First-principles data

| Compound | Space group | System | Theory | Remark | Result | experiment |
|---|---|---|---|---|---|---|
| fluorite-type GeO₂ | - | - | PBE+D3(BJ) | - | energy relative to the rutile phase 653.9 meV/atom | - |
| cubic ordered PbTe₀.₂₅Se₀.₇₅ | #221 | -2.4% uniaxial strain along [111] | PET-MAD-S 1.6 (machine-learned potential) | - | lowest optical-branch frequency at the BZ center (negative for an imaginary mode) -37.05 cm⁻¹ | - |
| Na | Im-3m | - | GGA-PBEsol | - | C44 6.32 GPa; Hill-averaged Poisson ratio 0.344 | C44 = 4.2 GPa (cubic, single crystal, 298 K, adiabatic), Poisson's ratio = 0.342 (bcc) |
| tetragonal NaKHI | #99 | - | SevenNet-l3i5+D3(BJ) (machine-learned potential) | - | incompressibility 13 GPa | - |
| orthorhombic VWO₄ | #31 | +3% biaxial strain in the (010) plane, other dimensions held | GGA-PBE | doubtful | strain energy per atom 24.32 meV/atom | - |
| cubic VSi | #225 | - | DFT-LDA | - | density of states at the Fermi energy 0.967 states/eV per atom; average vF 3.637 10⁵ m/s; C11 357.0 GPa; C12 57.35 GPa; C44 -4.51 GPa | - |
| monoclinic InCu₂ScO₄ | #12 | -4.5% biaxial strain in the (010) plane | GGA-PBEsol | - | CBM effective mass 0.54 m_e | - |
| Li3Ge | Fm-3m | - | GGA-PBEsol | - | D_calc 2.603 g/cm^3 | - |